DFT results

* NbO4V (space group No. 65), +1.5% uniaxial strain parallel to [001]: WC total magnetic moment per atom 0.33 Bohr magnetons per atom
* zinc-blende SiGe (space group F-43m): optB88-vdW elastic modulus C44 68.15 GPa, Hill-averaged Poisson ratio 0.187, empirical Vickers hardness estimate 8.568 GPa, longitudinal sound speed in the polycrystalline material 6.241 km/s, isotropic aggregate VS 3.874 km/s, ΘD (elastic) 453.0 K
* 3C-SiC (space group F-43m), +2% biaxial strain in the (001) plane, other dimensions held: PBEsol E_strained − E_unstrained 12.96 meV per atom, average in-plane stress (tensile positive) 9.715 GPa
* zinc-blende indium antimonide (space group No. 216), +2% uniaxial strain parallel to [001]: optB88-vdW calculated band-gap energy 0.00 eV; vs expt.: unstrained InSb (cubic, F-43m): band gap 0.18 eV (300 K)
* rutile WO2 (space group P42/mnm): HSE06 calculated band-gap energy 0.00 eV
* HfSi4Ti3 (space group No. 47), at a pressure of 7.5 GPa: rVV10 calculated band-gap energy 0.00 eV
* Mo3N4W (space group No. 187), -3% uniaxial strain parallel to [0001]: PBEsol density of electronic states g(E) within roughly 0.2 eV on either side of the Fermi level 0.369 states/eV per atom, E_strained − E_unstrained 20.80 meV per atom, uniaxial stress (tension positive) -21.76 GPa
* TlGaBi2 (space group P4/mmm), +1.6% uniaxial strain along [100], other dimensions held: PBEsol mean NN distance 3.360 angstrom, minimum first-shell coordination distance d_min of Bi 3.360 angstrom, maximum distance from Bi to its first-shell neighbors 3.462 angstrom